Calculated properties

* orthorhombic molybdenum hemicarbide, neutral Mo vacancy, Mo-rich: r2SCAN formation energy 2.53 eV
* SmScHgTl [F-43m], neutral Tl vacancy, Tl-rich: r2SCAN formation energy 1.65 eV
* tetragonal double perovskite Sr2GaSbO6, neutral Ga vacancy, Ga-rich: r2SCAN formation energy 9.56 eV
* C20H20F6O4PS12 [P-1], neutral H vacancy, Wyckoff 2i, x = 0.22, y = 0.32, z = 0.12, hydrogen-rich growth: r2SCAN+rVV10 formation energy 1.53 eV
* Sr2Ti2Sb2OF2 [I4/mmm], neutral Sr vacancy, Sr-rich: r2SCAN formation energy 4.19 eV
* Sc3In [Pm-3m], neutral Sc vacancy, Sc-rich: r2SCAN formation energy 1.61 eV
* BaAgAs [P63/mmc], neutral Ba vacancy, Ba-rich: r2SCAN+rVV10 formation energy 3.70 eV
* CaMn2Ge2 [I4/mmm], neutral Ge vacancy, Ge-rich: r2SCAN formation energy 2.02 eV
* YMo6Te8 [R-3], neutral Mo vacancy, Mo-rich: r2SCAN+rVV10 formation energy 1.89 eV
* VSe (vanadium(II) selenide) [P6_3/mmc], neutral vanadium vacancy, V-rich: r2SCAN formation energy 1.50 eV
* Hf5Te4 [I4/m], neutral Hf vacancy, site 8h at 0.31 0.37 0, Hf-rich: r2SCAN formation energy 0.96 eV
* α-BaSn(PO4)2, neutral Sn vacancy, Sn-rich: r2SCAN formation energy 12.40 eV
* UFe2B6 [Immm], neutral B vacancy, 4h site at (0, 0.14, 0.5), B-rich conditions: r2SCAN formation energy 1.55 eV
* Dy(SeO3)Cl [Pnma], neutral Cl vacancy, Cl-rich: r2SCAN formation energy 4.86 eV
* AlB2 (aluminium diboride) [P6/mmm], neutral Al vacancy, Al-rich: r2SCAN formation energy -0.74 eV
* La6Cu2C [P2_1/c], neutral La vacancy, in the lanthanum-rich limit, 4e position at fractional coordinates 0.12, 0.2, 0.44: r2SCAN formation energy 1.88 eV
* sarcopside-type Ni3(PO4)2 [P21/c], neutral O vacancy, site 4e at 0.45 0.7 0.83, O-rich: r2SCAN+U formation energy 4.87 eV
* Ti7NbN8 [Fm-3m], neutral Ti vacancy, 24d site (0, 0.25, 0.25), Ti-rich conditions: r2SCAN formation energy 2.72 eV
* CuGaTeSe [Cc], neutral Te vacancy, Te-rich: r2SCAN+rVV10 formation energy 2.64 eV
* C4H8N2O3 [P2_1/c], neutral C vacancy, in the carbon-rich limit, 4e position at fractional coordinates 0.26, 0.66, 0.47: r2SCAN+rVV10 formation energy 0.09 eV
* RbZnBe3F9 [P-6c2], neutral Be vacancy, Be-rich: r2SCAN formation energy 12.08 eV
* YCo2B2 [I4/mmm], neutral Co vacancy, Co-rich: r2SCAN formation energy 3.28 eV
* double perovskite Ba2ScTaO6, neutral O vacancy, O-rich: r2SCAN formation energy 6.98 eV
* CaTi4(PO4)6 (calcium titanium phosphate) [R-3], neutral Ca vacancy, Ca-rich: r2SCAN formation energy 11.03 eV
* WC-type ruthenium monoboride, neutral B vacancy, B-rich: r2SCAN formation energy 1.66 eV
* wurtzstannite Cu2HgGeS4, neutral Hg vacancy, Hg-rich: r2SCAN formation energy 0.70 eV
* AlTaO4 (aluminium tantalate) [C2/m], neutral Ta vacancy, Ta-rich: r2SCAN formation energy 15.51 eV
* Pr2Pd2In [P4/mbm], neutral Pr vacancy, Pr-rich: r2SCAN formation energy 3.34 eV
* OsSbSe [P2_1/c], neutral Sb vacancy, Sb-rich: r2SCAN formation energy 4.07 eV
* Cd2GeSiAs4 [I-4], neutral Ge vacancy, Ge-rich: r2SCAN+rVV10 (remark: ends as As on Ge's site beside a vacancy of As) formation energy 2.10 eV
* Y4RuCu3 [P4/mmm], neutral Cu vacancy, 2h site at (0.5, 0.5, 0.25), Cu-rich conditions: r2SCAN formation energy 0.80 eV
* NbAs [I41md], neutral Nb vacancy, Nb-rich: r2SCAN formation energy 3.64 eV